optB88-vdW//rev-vdW-DF2 predicts that the reaction CH3CH(CH3)O* → CH3C(CH3)O* + H* on Ru(0001) (remark: not checked against measurements) has an energy of reaction with all species adsorbed separately of 0.22 eV.
RPBE//rev-vdW-DF2 gives the reaction MoO2Br2* → MoOBr2* + O* on Mo(321) (remark: this method puts whole depositions too far uphill; a pose with a barely broken bond is lower) an energy of reaction with all species adsorbed separately of -0.27 eV.
HSE06-D3(BJ)//r²SCAN+rVV10 gives the reaction O-H* + Ru(cymene)(chd) → O-Ru(cymene)(chd·H)* (Ru(cymene)(chd) = (1,3-cyclohexadiene)(p-cymene)ruthenium) at a full inhibitor layer of (dimethylamino)trimethylsilane (bound by SiMe3(NMe2) + H* → SiC3H9* + C2H7N; 0.7 per nm²) on methylated a-SiO$_2$ representing SiOCH, with surface densities of 2.8 nm⁻² for Si-CH$_3$ and 1.4 nm⁻² for OH (simulation cell cross-section 1.45 nm²) (remark: not checked against measurements; one patch of a glass that a learned potential made; the slab may have a lower form) a ΔE, separated reactants → adsorbed products of -0.39 eV.